Ca$_2$ScO$_3$ (Immm, No. 71)
functional: GGA-PBEsol
electrical resistivity at 300 K: 22 μΩ·cm